DFT results

## wurtzite MgSe [P6_3mc]
r²SCAN results
E_form: -1.47 eV atom⁻¹
experimental value: MgSe (rocksalt, Fm-3m): formation enthalpy -272.3 kJ/mol (298 K)

## Ga4SnO8 [C2/m]
r²SCANh results
E_form: -2.05 eV atom⁻¹

## TaBSe [Cmcm]
r²SCAN results
E_form: -0.53 eV atom⁻¹

## Cs2Cu2ZrSe4 [C222]
r²SCAN+rVV10 results
E_form: -1.17 eV atom⁻¹

## TaW7 [P4/mmm]
r²SCAN results
E_form: -0.05 eV atom⁻¹

## Li2BiNi3O8 [R-3]
r²SCAN+U results
E_form: -1.28 eV atom⁻¹

## NaTa2Se4 [Imm2]
r²SCAN results
E_form: -1.07 eV atom⁻¹

## Ti3Sb [Pm-3n]
r²SCAN results
E_form: -0.44 eV atom⁻¹

## Sc2Ti2N3 [R-3m]
r²SCAN results
E_form: -1.82 eV atom⁻¹

## TiPt5P [P4/mmm]
r²SCAN results
E_form: -0.73 eV atom⁻¹

## Ba2MoO4 [Immm]
r²SCAN+U results
E_form: -2.72 eV atom⁻¹

## double perovskite NaLa2RuO6
r²SCAN results
E_form: -2.65 eV atom⁻¹

## CaO3 [Aea2]
r²SCAN+U+rVV10 results
E_form: -1.64 eV atom⁻¹

## 2H-NbSe2 [P63/mmc]
optB86b-vdW results
E_form: -0.88 eV atom⁻¹

## antifluorite Mg2Sn
r²SCAN results
E_form: -0.26 eV atom⁻¹
experimental value: formation enthalpy -80.5 kJ/mol (CaF2 type (C1), 298 K)

## In2SbP [I-42d]
HSE06+D3 results
E_form: -0.19 eV atom⁻¹

## Pt2RhGe [I4/mcm]
r²SCAN results
E_form: -0.31 eV atom⁻¹

## ordered Cd0.2Zn0.8Te [I-4]
r²SCAN results
E_form: -0.56 eV atom⁻¹

## Y4Si3 [I-43d]
r²SCAN results
E_form: -0.83 eV atom⁻¹

## MnCo6Si [Amm2]
r²SCAN results
E_form: -0.17 eV atom⁻¹

## alpha-ThSi2-type LaSi2
r²SCAN results
E_form: -0.70 eV atom⁻¹
experimental value: formation enthalpy -44.4 kcal/mol (298 K)

## Na2Sn3O7 [Pnma]
HSE results
E_form: -1.68 eV atom⁻¹

## Sr3SbBr3 [Pm-3m]
r²SCAN+rVV10 results
E_form: -2.02 eV atom⁻¹

## ScCoAl [Cmcm]
r²SCAN results
E_form: -0.45 eV atom⁻¹